Simulation summary

Ge₃Si₆C (space group Cm, No. 8), point defect V_Si (q = 0) (site 5 of 6), 30-atom cell by DFT (PBE) → theoretical ε(lowest unoccupied) − ε(highest occupied) 0.000 eV